- orthorhombic SrTiO2Se (space group Pmm2): PET-OMat-S (machine-learned potential) lowest optical phonon at the zone centre (negative if imaginary) -114.1 cm⁻¹
- cubic Hg2O (space group Pn-3m): PBE lowest optical phonon at the zone centre (negative if imaginary) -246.5 cm⁻¹
- tetragonal CsGaF4 (space group I-4m2): r2SCAN lowest optical phonon at the zone centre (negative if imaginary) -45.34 cm⁻¹, mean electronic relative permittivity 2.010, long-wavelength refractive index (mean over directions) 1.418, birefringence (extraordinary less ordinary index) 0.007
- LaGa2 (space group P6/mmm): LDA lowest optical phonon at the zone centre (negative if imaginary) 51.61 cm⁻¹
- tetragonal rutile SnO2, (001)-plane biaxial strain: +2%: LDA (remark: doubtful) lowest optical phonon at the zone centre (negative if imaginary) 121.4 cm⁻¹
- ReO3-type WO3: PBE lowest optical phonon at the zone centre (negative if imaginary) -287.9 cm⁻¹
- hexagonal Ca2Sc2CAs2 (space group P-6m2), +1.2% [0001] uniaxial strain: PBE lowest optical phonon at the zone centre (negative if imaginary) 74.76 cm⁻¹
- CuAu-type CuInSe2, (001)-plane biaxial strain: -1%: PBEsol+D3 lowest optical phonon at the zone centre (negative if imaginary) 46.78 cm⁻¹
- NbTi5C2N2 (space group C2): GFN1-xTB (tight binding) lowest optical phonon at the zone centre (negative if imaginary) 152.8 cm⁻¹
- HfSTe, sheet, -1% biaxial strain in its plane: MACE-MPA-0 (machine-learned potential) lowest optical phonon at the zone centre (negative if imaginary) 96.39 cm⁻¹
- trigonal SrBiSbO6 (space group P312), at a pressure of 10 GPa: PBEsol lowest optical phonon at the zone centre (negative if imaginary) 87.39 cm⁻¹, mean electronic relative permittivity 4.072, long-wavelength refractive index (mean over directions) 2.018, birefringence (extraordinary less ordinary index) -0.238
- cubic ZnCo2Ge (space group Fm-3m): PBE lowest optical phonon at the zone centre (negative if imaginary) 181.8 cm⁻¹